Computed values

Q: What does DFT (PBE) give for the (100) facet of tetragonal YNi2B2C [I4/mmm, No. 139] (t_film = 3.5 Å)?
A: The mean distance to the nearest neighbour is 1.808 Å, the distance between the film's outermost nuclei is 1.924 Å and the shortest distance between two atoms is 1.470 Å.

Task: estimate the PBE+D3(BJ) result for a two-dimensional (2D) nanosheet of rhombohedral PbHfNP [R3m, No. 160] (layer count 2).
Answer: mean distance to the nearest neighbour 2.432 Å, height between the outermost atoms 11.80 Å and mean spacing of the layers 7.289 Å

Q: What does DFT (PBE) give for the (11-20) facet of rhombohedral SrPbF4 [R-3m, No. 166] (t_film = 4.2 Å)?
A: The mean distance to the nearest neighbour is 2.347 Å, the distance between the film's outermost nuclei is 2.274 Å and the shortest distance between two atoms is 2.297 Å.

Task: estimate the DFT (PBEsol) result for the (001) facet of orthorhombic TiNiSi2 [Pmmn, No. 59] (t_film = 4.8 Å).
Answer: mean distance to the nearest neighbour 2.354 Å, distance between the film's outermost nuclei 2.677 Å and shortest distance between two atoms 2.306 Å